DFT results

Task: estimate the DD-PBE0 on HSE06 geometries result for a vacancy of Al in α-Al2O3 [R-3c] (charge +2, spin 3/2, about C1 symmetry, nucleus: Al with 6 O at 1.82 to 1.99 Å, 1.94 Å from the atom with the most spin) (remark: a lower, rearranged state exists; the state is in doubt).
Answer: ²⁷Al quadrupolar coupling constant 3.32 MHz and atomic spin population (Voronoi partitioning) -0.007 electrons

Q: What does r2SCAN give for an O atom (bonded to 4 In; 2.92 Å from the defect) at an O vacancy holding one H (charge -1; as H on metal; the missing O was bonded to 3 In and 1 Zn; nearest metals Ga at 1.7 Å, In at 1.7 Å, In at 2.5 Å, In at 2.9 Å and Zn at 3.2 Å) in a-InGaZnO (In:Ga:Zn = 4:1:1) (remark: such values missed their lab check; a learned potential made the glass; metals trap two of the electrons, and in HSE06 such forms are almost never as stable as charge +1)?
A: The oxygen-17 quadrupolar coupling C_Q is 1.84 MHz and the quadrupolar asymmetry parameter η$_Q$ is 0.46.

Q: What does DD-PBE0 give for absorbed moisture (a single H2O, molecular or as two -OH groups) in amorphous indium-gallium-zinc oxide with a metal atom ratio of 2:3:1 (at a site beside a void where it rests at charge 0 as two hydroxyls, with O bonded to Ga at 2.08 Å, In at 2.20 Å, In at 2.36 Å, and O bonded to In at 2.11 Å, In at 2.22 Å, Fermi level at the conduction band minimum, against water vapour) (remark: a learned potential made the glass; not checked against measurements, and a related check on crystals missed; without dispersion; one site in one model)?
A: The defect formation energy E^f[X^q] for q = 0 is -0.65 eV.

Q: What does RPBE//rev-vdW-DF2 give for *CH$_3$CH → *CH$_2$CH + *H on NbSi$_2$(10$\bar{1}$2) (Si-terminated)?
A: The energy barrier for the surface reaction from the adsorbed initial state is 0.63 eV.

Task: estimate the HSE06 ΔSCF on r2SCAN geometries result for an O atom (neighbours Zn at 2.03 Å (which has 3 O), Zn at 2.03 Å (5 O), Zn at 2.05 Å (4 O), Zn at 2.10 Å (4 O), Zn at 2.23 Å (5 O); 2.54 Å from the defect) at interstitial H (charge -1; as H on metal; nearest metals Zn at 1.6 Å, Zn at 1.7 Å, Zn at 2.4 Å, Zn at 2.6 Å and Zn at 3.1 Å) in amorphous In-Zn-O with In:Zn = 1:5 (remark: not checked against measurements; a learned potential made the glass; usually not the lowest form at this charge; without the cell's charged background, about 0.2 eV higher per unit of positive charge).
Answer: ΔE$_B$(O 1s) with respect to the pristine-film O average -0.50 eV

Q: What does DD-RSH-CAM give for the point defect N$_\text{i}$ in ZrHfO$_4$ [Cmmm] (remark: a lower state may be missing; this method missed its lab check)?
A: The ε(3+/2+) − E$_v$ is 2.10 eV, the E$_c$ − ε(3+/2+) is 4.35 eV, the ε(0/-) − E$_v$ is 3.06 eV, the E$_c$ − ε(0/-) is 3.39 eV, the ε(-/3-) − E$_v$ is 4.38 eV and the E$_c$ − ε(-/3-) is 2.07 eV.

Task: estimate the LAK on r2SCAN geometries result for an O atom (bonded to 3 Zn at 1.89 to 1.91 Å) in a-InGaZnO (In:Ga:Zn = 5:1:6) (defect-free, quenched sample 3) (remark: such values missed their lab check; a learned potential made the glass).
Answer: oxygen-17 quadrupolar coupling C_Q 3.15 MHz

Q: What does PBEsol on HSE06 geometries give for the model's 16 Al atoms bonded to five O in the amorphous Al2O3 in a stack of In$_2$O$_3$(001) (bixbyite, Ia-3) with an amorphous Al$_2$O$_3$ overlayer (remark: atoms' shifts narrowly missed their lab check; one small model of the interface; the frozen core made Al's shifts 12% off in test molecules)?
A: The average initial-state Al 2p core-level shift relative to the mean binding energy inside the amorphous Al$_2$O$_3$ is 0.04 eV, the minimum Al 2p binding energy shift without final-state screening, measured from the average line inside the amorphous Al$_2$O$_3$ is -0.36 eV and the highest initial-state contribution to the aluminum 2p binding-energy shift relative to the mean line inside the a-Al$_2$O$_3$ is 1.00 eV.

Task: estimate the ωB97M(2)//PBE0-D3(BJ) result for the gas-phase reaction SiI3N(C(CH3)(NCH(CH3)2))(CH(CH3)2) → CH3CH(CH3)NC(CH3)NC(CH3)CH3 + SiHI3 (remark: not checked against measurements).
Answer: enthalpy change for the reaction at 298 K 172.7 kJ mol⁻¹

Q: What does LDA give for polar orthorhombic (Pca21) Hf0.5Zr0.5O2 with Gd on 6.25% of the cation sites and compensating vacancies on 1.56% of the O sites ((001) film at -3% biaxial strain, one quasi-random Hf15Zr15Gd2O63 cell, uniform polarization reversal through the tetragonal structure) (remark: the same calculation in r2SCAN+rVV10 missed its lab check; real films switch at far lower fields)?
A: The E$_c$,int from the path's maximum slope, forward direction is 8.9 MV/cm and the intrinsic E$_c$ from the steepest slope of the path (backward) is 7.3 MV/cm.

Q: What does HSE06 + Boltzmann transport with a constant mean free path give for Heusler PbPd$_2$Y [Fm$\bar{3}$m] (r2SCAN structure) (remark: not checked against measurements; the lattice has imaginary phonons at 295 K in one or more functionals)?
A: The three-axis average of the transverse orbital MR at a field-mean free path product of 100 T nm is 1.7 %, the three-axis average of the transverse orbital MR at a field-mean free path product of 1000 T nm is 42 %, the longitudinal orbital MR ratio [ρ(B) − ρ(0)]/ρ(0) at Bℓ = 100 T nm, three-axis mean is 1.3 % and the longitudinal orbital MR ratio [ρ(B) − ρ(0)]/ρ(0) at Bℓ = 1000 T nm, three-axis mean is 29 %.

Q: What does PBEsol give for Hf$_{0.5}$Zr$_{0.5}$O$_2$ (polar orthorhombic Pca2₁) doped with Pb on 6.25% of the cation sublattice and charge-balanced by vacancies on 3.12% of O sites (stress-free, one quasi-random Hf15Zr15Pb2O62 cell, uniform polarization reversal with oxygen crossing the cation planes, through Pbcm) (remark: the same calculation in r2SCAN+rVV10 missed its lab check; real films switch at far lower fields)?
A: The E$_c$,int from the path's maximum slope, forward direction is 15.6 MV/cm and the intrinsic E$_c$ from the steepest slope of the path (backward) is 15.6 MV/cm.

Task: estimate the PBEsol result for Mo_3 on TiN(111) with the next N plane completely substituted by F (lowest form found, unreacted with the surface) (remark: the same calculation in r2SCAN+rVV10 missed its lab check; rests on an intact structure that is metastable against reacting with the surface; an idealized termination).
Answer: E$_b$/n relative to isolated adatoms (positive = attractive) 2.78 eV, adatom detachment energy (one atom, final state an isolated adatom) 3.68 eV, energy per metal atom referenced to the bulk phase of the metal 4.28 eV and binding energy per atom relative to free atoms (positive = bound) 2.84 eV

Task: estimate the ωB97M-V//ωB97X-D3(BJ) result for the gas-phase dissociative ionization e⁻ + SnH(NMe2) → SnH + NMe2⁺ + 2 e⁻ (remark: not checked against measurements; a ground state's spin is unsure; the ion is taken intact, though it has a lower isomer).
Answer: 0 K thermochemical threshold energy 11.46 eV

Task: estimate the optB88-vdW//rev-vdW-DF2 result for CH$_3$CH(C)NC(CH$_3$)N adsorbed on the Co(0001) surface (remark: the same calculation in rev-vdW-DF2 missed its lab check).
Answer: formation energy relative to CH$_4$(g), NH$_3$(g) and H$_2$(g) 4.79 eV

Task: estimate the transition-state theory on optB88-vdW//r2SCAN+rVV10 result for the reaction [C2H3O2]* + MoOF4 → F* + [C2H3O2]MoOF3 at a full inhibitor layer of acetic acid (bound by AcOH + OH* → C2H3O2* + H2O; 3.4 per nm²), less one molecule per cell, on amorphous SiO2 with 4.1 OH per nm² (1.45 nm² cell, gas at 10 Pa) (remark: not checked against measurements; from a constrained structure, not a true saddle; one patch of a glass that a learned potential made; the slab has a lower form; with estimated vibrations).
Answer: Arrhenius activation energy at 400 °C, relative to the adsorbed state 0.60 eV, log10 k$_{fwd}$ (k$_{fwd}$ in s⁻¹, adsorbed reactant) at 400 °C 8.8, log10(k_−1/s⁻¹) for the reverse step at 400 °C 7.9 and base-10 logarithm of the reactive sticking coefficient, 400 °C -1.7